First-principles data

BaB2O4 (barium metaborate) (Pbcn) | r2SCAN | conduction-band Fröhlich electron–phonon coupling constant 2.91 | polaronic binding energy of a conduction electron 160 meV | electron polaron effective mass 1.0 m₀ | Fröhlich α (holes) 8.77 | average LO phonon energy 52 meV
MgCd2S3 (Imm2) | r2SCAN | shortest Mg–S distance 2.45 Å | shortest Cd–S distance 2.54 Å
CrNbN (P4/nmm) | r2SCAN | magnetic moment 0.00 Bohr magnetons per atom
CaLa4Cu6S10 (P-1) | r2SCAN | static relative permittivity 17.7
La5AgS8 (I-4) | r²SCAN+SOC | intrinsic Seebeck coefficient at 900 K with DOS scattering -628 μV/K
CaGeSe2 (Pmn21) | r²SCAN+rVV10 (remark: without LO-TO splitting) | ω_max(Γ) 215 1/cm
Ba2YScS5 (Cmc21), 300 K | r²SCAN+rVV10 | median mean free path of heat-carrying phonons 30 nm | median group speed of heat-conducting phonon modes 2.3 km/s | median relaxation time of heat-carrying phonons 13 ps
stannite Cu2BeSnS4 | r2SCAN | phonon free energy at 50 K 44 meV per atom | phonon free energy at 100 K 41 meV per atom | phonon free energy at 200 K 26 meV per atom | phonon free energy at 298 K 2 meV per atom | phonon free energy at 600 K -114 meV per atom | phonon free energy at 1000 K -324 meV per atom
ZnSiP (C2/m) | r²SCAN+SOC (remark: The undoped crystal's own electrons and holes change the coefficient by 10 μV/K or more up to 10¹⁹ per cm³ at 300 K, up to 10²⁰ at 600 K and up to 10²⁰ at 900 K, and the second set's often at heavier doping and lower temperature too. Those values, of which some even have their sign reversed, hang on the overlap, and on giving electrons and holes the same relaxation time. r2SCAN can close a real gap. HSE06 gives these bands a gap of 0.37 eV) | intrinsic Seebeck coefficient at room temperature with DOS scattering -28 μV/K | intrinsic Seebeck coefficient at 600 K with DOS scattering -34 μV/K | intrinsic Seebeck coefficient at 900 K with DOS scattering -26 μV/K
Ba2HfTe2S2 (I4/mmm) | r²SCAN+rVV10 and r²SCAN | conduction-band Fröhlich electron–phonon coupling constant 1.30 | polaronic binding energy of a conduction electron 33 meV | electron polaron effective mass 0.45 m₀ | Fröhlich α (holes) 1.31 | polaron binding energy Ep (holes) 35 meV | m* (hole polaron) 0.46 m₀
Al2AsP (P-4m2) | r2SCAN | phonon free energy at 50 K 51 meV per atom | phonon free energy at 100 K 49 meV per atom | phonon free energy at 200 K 38 meV per atom | phonon free energy at 298 K 18 meV per atom | phonon free energy at 600 K -83 meV per atom | phonon free energy at 1000 K -274 meV per atom
Ca2TiO4 (Pnma) | r2SCAN | strongest infrared line wavenumber 681 1/cm | infrared intensity IIR of the strongest IR-active phonon 1094 km/mol | total intensity of the IR-active modes 4952 km/mol | maximum polar LO phonon wavenumber 824 1/cm